Simulation summary

| Compound | Case | Method | Remark | Result |
|---|---|---|---|---|
| gaseous WClBr2⁺ | triplet, cation of: dibromochlorotungsten | ωB97X-D3(BJ) | a ground state's spin is unsure | zero point energy (ZPE) 0.079 eV |
| gaseous Al(vinyl)Cl⁻ | singlet, anion of: chloro(vinyl)aluminium | ωB97X-D3(BJ) | - | zero point energy (ZPE) 1.140 eV; harmonic wavenumber of the lowest-frequency vibration 57 cm⁻¹; highest vibrational frequency in the harmonic approximation 3126 cm⁻¹ |
| gaseous BiCl3 | name: bismuth trichloride | ωB97X-D3(BJ) | - | zero point energy (ZPE) 0.088 eV |
| gaseous RuO3F2⁺ | doublet, rearranged, cation of: difluorotrioxoruthenium | ωB97X-D3(BJ) | - | zero point energy (ZPE) 0.401 eV; harmonic wavenumber of the lowest-frequency vibration 153 cm⁻¹; highest vibrational frequency in the harmonic approximation 1364 cm⁻¹ |
| gaseous InFCl2⁺ | doublet, cation of: dichlorofluoroindium | ωB97X-D3(BJ) | - | zero point energy (ZPE) 0.106 eV |
| gaseous AsS2⁻ | singlet, anion of: arsenic disulfide | ωB97X-D3(BJ) | - | zero point energy (ZPE) 0.077 eV |
| gaseous SnI3 | name: tin triiodide | ωB97X-D3(BJ) | - | zero point energy (ZPE) 0.051 eV |
| gaseous MoMe6 | name: hexamethylmolybdenum | ωB97X-D3(BJ) | - | zero point energy (ZPE) 5.978 eV |
| gaseous Hf(NEt2)2⁺ | doublet, rearranged, cation of: bis(diethylamido)hafnium | ωB97X-D3(BJ) | - | zero point energy (ZPE) 7.596 eV |
| gaseous GaMePh⁻ | singlet, anion of: methyl(phenyl)gallium | ωB97X-D3(BJ) | - | zero point energy (ZPE) 3.376 eV |
| gaseous SnH3(NEt2)⁻ | doublet, anion of: (diethylamido)trihydridotin | ωB97X-D3(BJ) | the ion is at best metastable | zero point energy (ZPE) 4.225 eV |
| gaseous InMe3(OH2)⁺ | doublet, cation of: aquatrimethylindium | ωB97X-D3(BJ) | - | zero point energy (ZPE) 3.516 eV |
| gaseous HfCp(OH)3 | name: (cyclopentadienyl)trihydroxohafnium | ωB97X-D3(BJ) | - | zero point energy (ZPE) 3.298 eV |
| gaseous WSF3 | name: trifluorosulfidotungsten | ωB97X-D3(BJ) | - | zero point energy (ZPE) 0.219 eV; harmonic wavenumber of the lowest-frequency vibration 118 cm⁻¹; highest vibrational frequency in the harmonic approximation 705 cm⁻¹ |
| gaseous RuO3 | name: ruthenium trioxide | ωB97X-D3(BJ) | - | zero point energy (ZPE) 0.242 eV |
| gaseous TiCl4(OH2)⁺ | doublet, cation of: aquatetrachlorotitanium | ωB97X-D3(BJ) | - | zero point energy (ZPE) 0.840 eV; harmonic wavenumber of the lowest-frequency vibration 35 cm⁻¹; highest vibrational frequency in the harmonic approximation 3862 cm⁻¹ |
| gaseous MoCl2(OMe)⁻ | quintet, anion of: dichloro(methoxo)molybdenum | ωB97X-D3(BJ) | - | zero point energy (ZPE) 1.165 eV; harmonic wavenumber of the lowest-frequency vibration 53 cm⁻¹; highest vibrational frequency in the harmonic approximation 3025 cm⁻¹ |
| gaseous SiI3⁻ | singlet, anion of: triiodosilyl radical | ωB97X-D3(BJ) | - | zero point energy (ZPE) 0.072 eV |
| gaseous InMe(NH2) | name: amido(methyl)indium | ωB97X-D3(BJ) | - | zero point energy (ZPE) 1.611 eV; harmonic wavenumber of the lowest-frequency vibration 28 cm⁻¹; highest vibrational frequency in the harmonic approximation 3691 cm⁻¹ |
| gaseous CClBr2I⁻ | doublet, anion of: dibromochloroiodomethane | ωB97X-D3(BJ) | - | zero point energy (ZPE) 0.170 eV; harmonic wavenumber of the lowest-frequency vibration 54 cm⁻¹; highest vibrational frequency in the harmonic approximation 762 cm⁻¹ |
| gaseous MnO2F | name: fluorodioxomanganese | ωB97X-D3(BJ) | a ground state's spin is unsure | zero point energy (ZPE) 0.228 eV |
| gaseous ZnHCl⁺ | doublet, cation of: chlorohydridozinc | ωB97X-D3(BJ) | - | zero point energy (ZPE) 0.180 eV |
| gaseous SiFCl2I⁻ | doublet, anion of: dichlorofluoroiodosilane | ωB97X-D3(BJ) | - | zero point energy (ZPE) 0.168 eV; harmonic wavenumber of the lowest-frequency vibration 66 cm⁻¹; highest vibrational frequency in the harmonic approximation 820 cm⁻¹ |
| gaseous Al(NH3)⁻ | triplet, in loosely held pieces, anion of: amminealuminium | ωB97X-D3(BJ) | - | zero point energy (ZPE) 0.970 eV; harmonic wavenumber of the lowest-frequency vibration 99 cm⁻¹; highest vibrational frequency in the harmonic approximation 3591 cm⁻¹ |
| gaseous PF2⁺ | singlet, cation of: phosphorus difluoride | ωB97X-D3(BJ) | - | zero point energy (ZPE) 0.156 eV |
| gaseous MoO2F | name: fluorodioxomolybdenum | ωB97X-D3(BJ) | - | zero point energy (ZPE) 0.219 eV |
| gaseous Al(SiMe3)Cl2⁻ | doublet, anion of: dichloro(trimethylsilyl)aluminium | ωB97X-D3(BJ) | - | zero point energy (ZPE) 3.104 eV |
| gaseous SnH3I⁺ | doublet, cation of: trihydridoiodotin | ωB97X-D3(BJ) | - | zero point energy (ZPE) 0.564 eV; harmonic wavenumber of the lowest-frequency vibration 152 cm⁻¹; highest vibrational frequency in the harmonic approximation 2084 cm⁻¹ |
| gaseous SiOCl2 | name: dichlorooxosilicon | ωB97X-D3(BJ) | - | zero point energy (ZPE) 0.202 eV |
| gaseous CoF2Cl⁺ | sextet, cation of: chlorodifluorocobalt | ωB97X-D3(BJ) | a ground state's spin is unsure | zero point energy (ZPE) 0.135 eV |
| gaseous VMe3⁺ | quartet, rearranged, cation of: trimethylvanadium | ωB97X-D3(BJ) | - | zero point energy (ZPE) 3.004 eV |
| gaseous Si(NsBu2)⁻ | triplet, anion of: (di-sec-butylamido)silicon | ωB97X-D3(BJ) | a ground state's spin is unsure | zero point energy (ZPE) 6.864 eV |